Simulation summary

Pd6B(0001) slab (R-3) | r2SCAN | adsorption energy of H by r2SCAN: -0.50 eV | adsorption energy of O by r2SCAN: 1.38 eV | adsorption energy of H less that of O by r2SCAN: -1.88 eV
Ag5Nb4O12 (C2/m) | r2SCAN | formation energy: -1.92 eV/atom
Ta2Sb3S4 (P-1), (001) surface | r2SCAN+D4 | work function: 6.00 eV
Mg2MnN2(110) slab (I4/mmm) | r2SCAN+rVV10 | work function: 4.25 eV
Cu2NbSi (Cmcm) | LDA | bulk modulus: 203 GPa
InMoO2 (P21/m) | r2SCAN+rVV10 | density: 7.23 g/cm³ | energy above competing phases: 95 meV/atom | cohesive energy: 5.11 eV/atom | states at Fermi level: 0.31 per eV per atom
AuPO3 (C2/c) | r2SCAN+rVV10 | bulk modulus: 36 GPa
AgPb7Al16Se16S16 (P2) | HSEsol | volume: 23.9 Å³/atom
Y2Be17 (R-3m) | r2SCAN | density: 2.82 g/cm³ | cohesive energy: 3.98 eV/atom | states at Fermi level: 0.182 per eV per atom
SrBi2O4 (P42/mbc) | r2SCAN+rVV10 | volume: 21.4 Å³/atom
pertechnetyl fluoride (P21/c) | r2SCAN+rVV10 | theoretical band gap: 2.88 eV
CaLaAlSiO6(110) slab (F-43m) | r2SCAN | surface energy: 1.52 J/m2
Mg3ZnTe4 (P-43m) | r2SCAN | density: 4.15 g/cm³ | cohesive energy: 2.88 eV/atom
Li2HgGeTe4 (I-42m), interstitial Cu | r2SCAN+rVV10 (remark: with one Li atom pushed out of its site) | volume that one added Cu atom takes up: 2.9 Å³
Pt2Cu (P-3m1) | r2SCAN | formation energy: -0.13 eV/atom
La3Ga5HfO14 (P321) | r2SCAN | volume: 13.4 Å³/atom